{"formula": "α-O4SnW", "case": "temperature: 900, bands: hse06, carriers: electrons, doping: 19", "xc": "AMSET without the carriers' screening of phonons (r2SCAN's bands fitted to HSE06's, with spin-orbit coupling)", "AMSET-calculated electron mobility μe at 900 K [cm2/V·s]": 1, "electron mobility μe at 900 K along the second-highest-mobility axis (AMSET) [cm2/V·s]": 1, "ratio of POP to total scattering rate for electrons in the pristine crystal at T = 900 K [%]": 88, "polar optical phonon scattering rate of electrons in the pure crystal at 900 K [per ps]": 796.6, "AMSET carrier mobility at an n-type doping level of 10¹⁹ cm⁻³ and T = 900 K [cm2/V·s]": 1, "AMSET n-type conductivity at 900 K for n = 10¹⁹ cm⁻³ [S/cm]": 2}
{"formula": "delafossite CuO2Sc", "sg": "R-3m", "case": "temperature: 600, bands: hse06, doping: 21", "xc": "Boltzmann transport at a constant relaxation time (r2SCAN's bands fitted to HSE06's, with spin-orbit coupling)", "thermoelectric power for 10²¹ holes/cm³ at 600 K assuming a constant relaxation time [μV/K]": 249, "hole conductivity effective mass at p = 10²¹ cm⁻³ and 600 K [m0]": 2.36, "Fermi surface complexity factor at a hole concentration of 10²¹ cm⁻³ and 600 K": 5.4, "peak thermoelectric power factor (PF) for holes at 600 K with a constant relaxation time of 10 fs [μW/(cm K²)]": 74.1, "best-axis power factor S²σ at optimal hole doping at 600 K for a relaxation time of 10 fs [μW/(cm K²)]": 104.6, "ratio of the maximum p-type power factor along the best axis to the worst-axis power factor at the same carrier concentration and 600 K": 7.9}
{"formula": "tetragonal Ga9Rh2Sc", "sg": "I4/m", "xc": "r2SCAN", "bulk modulus K [GPa]": 93}
{"formula": "monoclinic Cu2HgS3SiTe", "sg": "Cm", "xc": "HSE06", "theoretical smallest direct gap [eV]": 1.25}